When the reaction O-H* + SiH2Me2 → O-SiHMe2* + H2 (first ligand exchange) on α-cristobalite SiO2(101) at a hydroxyl coverage of 4.9 nm⁻² (one OH per silanol Si) (A_cell = 1.63 nm²) is calculated with r2SCAN+rVV10 (remark: this method missed its lab check on barriers), the reaction barrier with respect to the adsorbed initial state is 1.58 eV, the transition state energy ETS referenced to the non-interacting reactants is 1.18 eV, the reverse barrier from the adsorbed products is 2.45 eV and the overall barrier Eb (biggest climb from any state to a downstream state, up to and including desorption) is 1.58 eV.
When the reaction NH3(g) → NH2* + H* (dissociative adsorption) at the two atoms of one dimer (bare Ge and bare Ge) on otherwise Cl-covered Ge(001)-2×1 (2.56 nm² cell) is calculated with rev-vdW-DF2//r2SCAN+rVV10 (remark: r2SCAN+rVV10 missed its lab check on barriers), the energy barrier measured from the adsorbed state is 1.81 eV, the relative energy of the transition state (zero = separated reactants) is 0.12 eV and the energy barrier of the reverse step is 0.97 eV.